First-principles data

(111)-oriented β-PbF2 surface, reaction Pb(TMEDA)* + 2 F* → Pb vacancy + PbF2(TMEDA)(g) (TMEDA = tetramethylethylenediamine) at a top Pb atom (originally bonded to 7 F), 1.35 nm² cell
functional: rev-vdW-DF2//r2SCAN+rVV10
remark: not checked against measurements; the vacancy's form may be peculiar to r2SCAN+rVV10
desorption energy of the etch product: 2.98 eV

4H-SiC (P6_3mc), beryllium-for-silicon substitution next to a beryllium-for-silicon substitution (Be_Si–Be_Si), in its lowest form at each charge
functional: DFT-HSE06
remark: the pair may not be bound; not checked against measurements
lowest principal value of the elastic dipole (positive if it expands the crystal) (charge -2, Fermi level at the valence band top): -10.5 eV
middle principal value of the elastic dipole (positive if it expands the crystal) (charge -2, Fermi level at the valence band top): 0.0 eV
highest principal value of the elastic dipole (positive if it expands the crystal) (charge -2, Fermi level at the valence band top): 7.7 eV